First-principles data

Crystal; Symmetry; System; Method; Remark; Result
MgCd3SeTe3; Cm, No. 8; -; DFT (PBEsol); -; calculated E_g^dir 0.730 eV
Hg3ZnSe2Te2; Pmm2, No. 25; -; r2SCAN+SOC; doubtful: the gap is so narrow that the bands may be crossed or inverted; calculated E_g^dir 0.062 eV
Ga2Al4P5As; P3m1, No. 156; -; PBEsol+D3; -; calculated E_g^dir 1.548 eV
LaSc3As4Se4; Pm; +1.5% biaxial strain in the (010) plane; HSE06 hybrid DFT; -; "calculated E_g^dir 1.008 eV; strain energy 3.636 meV/atom; mean biaxial stress (tension positive) 1.988 GPa"